Computed values

Q: What does HSE06 give for orthorhombic CsRbAsBr5 (space group Imm2, no. 44) (remark: doubtful: it includes the strain energy of another functional's geometry)?
A: The mixing energy relative to Cs2AsBr5 and Rb2AsBr5 in the I4mm structure is 2.162 meV/atom.